{"formula": "amorphous In-Ga-O with In:Ga = 1:2", "case": "In atom (bonded to 5 O and 1 H; to 6 O without the defect; 2.32 Å from the defect) at an O vacancy holding one H (charge +1; as H on metal; the missing O was bonded to 2 In and 1 Ga; nearest metals Ga at 1.7 Å, In at 2.1 Å, In at 2.3 Å, Ga at 3.4 Å and Ga at 3.5 Å)", "xc": "DFT (r2SCAN)", "remark": "such values missed their lab check, which had only other elements; a learned potential made the glass", "quadrupole coupling C_Q of ¹¹⁵In [MHz]": 327, "field-gradient asymmetry η": 0.81}
{"formula": "amorphous InGaZnO_x (In/Ga/Zn molar ratio 3/1/1)", "case": "In atom (bonded to 6 O; 3.67 Å from the defect) (the higher in coupling of 2 such) at an O vacancy with one H 2.7 Å away (charge -1; as H on metal; the missing O was bonded to 2 In and 1 Ga; the metals nearest to the vacant site are In at 1.5 Å, Ga at 1.7 Å, In at 2.9 Å, Zn at 3.2 Å and In at 3.3 Å)", "xc": "DFT (r2SCAN)", "remark": "such values missed their lab check, which had only other elements; a learned potential made the glass; metals trap two of the electrons, and in HSE06 such forms are almost never as stable as charge +1; includes a lasting rearrangement of the glass", "quadrupole coupling C_Q of ¹¹⁵In [MHz]": 240, "field-gradient asymmetry η": 0.69}